SevenNet-l3i5 (machine-learned potential) run on Ge7Si5 (space group P3m1) finished: G_VRH = 33.76 GPa, isotropic Young's modulus in the Voigt–Reuss–Hill (VRH) scheme = 87.14 GPa, C11 = 120.3 GPa, C12 = 50.66 GPa, C13 = 40.64 GPa, C33 = 120.3 GPa
r2SCAN+D3(BJ) run on AlB4N3As2 (space group Cm, No. 8) finished: theoretical minimum direct band gap = 1.686 eV
PBE+D3(BJ) run on WNbS2Te2 (space group P-6m2) finished: density of states N(E) averaged over approximately EF ± 0.2 eV = 0.669 states/eV per atom
LDA run on intermetallic Ti2AgIn (space group P4mm, No. 99), +1% [100] uniaxial strain finished: density of states N(E) averaged over approximately EF ± 0.2 eV = 0.946 states/eV per atom, mean magnitude of the group velocity on the Fermi surface = 2.694 10⁵ m/s, strain energy Es = -1.274 meV atom⁻¹, applied uniaxial stress (σ > 0 for tension) = -1.667 GPa
r2SCAN run on KPdNiF5 (space group Imma) finished: largest on-site spin moment = 1.740 μB
PBE run on Mn3GaN (space group Pm-3m), +0.5% biaxial strain in the (001) plane finished: mass per unit volume = 7.630 g/cm³, average nearest-neighbor distance ⟨dNN⟩ = 2.045 Å, d_min(Mn–first shell) = 1.881 Å, maximum distance from Mn to its first-shell neighbors = 1.896 Å, strain along the (001) plane normal = -0.257 %
rev-vdW-DF2 run on tungsten rhenium sulfide WReS4 (space group P21/m, No. 11) finished: density of states N(E) averaged over approximately EF ± 0.4 eV = 0.323 states/eV per atom
revPBE run on SiSe2 (space group I-42d, No. 122) finished: directional harmonic mean hole mass ⟨1/mh*⟩⁻¹ = 1.166 m0
PBE run on SrAgNiAs2 (space group I-4m2) finished: lowest zone-centre optic mode frequency (negative when imaginary) = 33.74 cm^-1
PBE run on tungsten iridium oxide WIrO4 (space group Pmmm, No. 47), -1% [100] uniaxial strain finished: maximum distance from W to its first-shell neighbors = 2.060 Å
HSE06@PBE run on indium gallium nitride InGa5N6 (space group R3, No. 146), biaxial ε∥ = +1.6%, (11-20) plane finished: theoretical minimum direct band gap = 2.073 eV
SCAN run on potassium lutetium zirconium oxide KLuZr2O6 (space group Pmm2, No. 25) finished: V/N = 15 Å3/atom